HSE06 (relaxed in HSE06) run on an O vacancy in amorphous InGaZnO4, 168-atom sample no. 4, Fermi level at the conduction band minimum, against ½O2 (remark: a learned potential made the glass; not checked against measurements) finished: defect formation energy at the lowest-energy site, q = +2 = 2.33 eV, defect formation energy at the lowest-energy site, q = 0 = 2.74 eV